We ran MS0 on the point defect Pb<sub>Nb</sub> in TiTaNb<sub>2</sub>Co<sub>8</sub> in P-4m2 (1 in 4) and found that its density of states within about 0.4 eV of the Fermi level is 0.791 states/eV per atom, its spin polarisation near the Fermi level is 32.06 % and its largest spin moment on one atom is 1.228 μB.
We ran HSE06 on Rh substituting for Co in YCo2AlC in Cmcm (1 in 12) and found that its density of states within about 0.4 eV of the Fermi level is 0.357 states/eV per atom.
When a (11-20)-oriented surface of RbSnInCl<sub>6</sub> in P312 (7.0 Å film) is calculated with PBEsol, the surface energy is 0.08 J/m².
When the point defect Mg<sub>Ag</sub><sup>0</sup> in Ca<sub>3</sub>Mg<sub>2</sub>Ag in P4/mmm (24-atom cell) is calculated with HSE06, the density of states within about 0.4 eV of the Fermi level is 0.663 states/eV per atom.
We ran r2SCAN+SOC on the point defect Hf<sub>Sc</sub> in Sc<sub>3</sub>C<sub>2</sub> in R-3c (1 in 18) (remark: doubtful: it includes the strain energy of another functional's geometry) and found that its substitution energy is -0.21 eV.
We ran r²SCAN on a (100)-oriented surface of LaIrGe<sub>2</sub>Si in I4mm (6.6 Å film) and found that its calculated band gap is 0.00 eV.
When the point defect Va<sub>Sc</sub><sup>0</sup> (10-fold site) in Sc<sub>7</sub>NiI<sub>12</sub> in R-3 (40-atom cell, from the pure elements) is calculated with r2SCAN+rVV10 (remark: doubtful: it includes the strain energy of another functional's geometry), the formation energy is 2.31 eV.
When Hf<sub>2</sub>TaNb<sub>3</sub>W<sub>2</sub>Si<sub>4</sub> in Pm is calculated with r²SCAN, the bulk modulus is 208 GPa.
We ran r²SCAN on Bi substituting for Sn in Sc3RuCo2Sn3 in P-62m (1 in 9) and found that its density of states within about 0.4 eV of the Fermi level is 0.560 states/eV per atom, its spin polarisation near the Fermi level is -25.27 %, its net spin moment of the cell is 3.534 μB and its largest spin moment on one atom is 1.374 μB.
When ZrTi<sub>2</sub>VN<sub>4</sub> in F222 is calculated with r²SCAN, the density of states within about 0.4 eV of the Fermi level is 0.384 states/eV per atom and the largest spin moment on one atom is 1.848 μB.
When the point defect Y<sub>Sc</sub><sup>0</sup> in YSc<sub>2</sub>GaN in P4/mmm (30-atom cell, from the pure elements) is calculated with r²SCAN, the formation energy is 0.39 eV.
We ran r²SCAN on a (100)-oriented surface of Hf<sub>2</sub>IrCo<sub>2</sub> in P4/mbm (9.9 Å film) and found that its mean distance to the nearest neighbour is 2.442 Å, its distance between the film's outermost nuclei is 8.719 Å and its shortest distance between two atoms is 2.223 Å.
We ran HSE06 on Zn<sub>3</sub>Si<sub>2</sub>GeP<sub>6</sub> in C2 and found that its bulk modulus is 90 GPa.
We ran MS0 on a (010)-oriented surface of PtNiCu<sub>2</sub>Al<sub>6</sub> in Cm (6.2 Å film) and found that its density of states within about 0.2 eV of the Fermi level is 0.397 states/eV per atom.
We ran MS-B86bl on the point defect Te<sub>i</sub><sup>0</sup> in Pd<sub>2</sub>SbTe<sub>3</sub> in P-3 (36-atom cell) and found that its density of states within about 0.4 eV of the Fermi level is 0.516 states/eV per atom.
We ran HISS+SOC on a (110)-oriented surface of Sc<sub>3</sub>Ir<sub>2</sub>Sn in P4/mmm (8.8 Å film) (remark: doubtful: it includes the strain energy of another functional's geometry) and found that its surface energy is 1.67 J/m².